Computed values

Crystal & System & Method & Remark & Bader charge on the reacting Sn atom in the transition state [e] & Bader charge on the reacting H atom in the transition state [e] \\
\hline
amorphous SiO₂ with a surface OH density of 4.1 nm⁻² & reaction O-H* + O-Sn(OH)3* → (O)2Sn(OH)2* + H2O (condensation; following O-H* + SnCl4 → O-SnCl3* + HCl and then O-SnCl3* + H2O → O-SnCl2(OH)* + HCl and then O-SnCl2(OH)* + H2O → O-SnCl(OH)2* + HCl and then O-SnCl(OH)2* + H2O → O-Sn(OH)3* + HCl; the grafted Sn is bonded to one O and one OH of the surface), 1.45 nm² cell & r2SCAN+rVV10 & one patch of a glass that a learned potential made; charges from the smooth valence density & 2.48 & 0.66 \\